DFT results

- β-YF3-structured YF3(010)/Ca(111) interface: r2SCAN+rVV10 spacing 2.19 Å
- tetragonal Fe2B(101) grown on orthorhombic TlI(010): r2SCAN+rVV10 shortest distance across 2.72 Å, interface dipole 0.55 eV
- amorphous Ga0.9Er0.1O1.09N0.27 on GaN: r2SCAN with hybrid band edges (remark: a learned potential made the glass; this method failed a lab check: barrier for electrons; 4f levels left out) electron barrier 0.286 eV
- X2 oxyorthosilicate-structured Y2SiO5(001)/Rh(111) interface: r2SCAN+rVV10 (remark: this method failed a lab check: a work of adhesion's change between two substrates) work of separation 1.20 J/m², work of adhesion (at most twice the metal's surface energy) 1.20 J/m², contact angle 123 degrees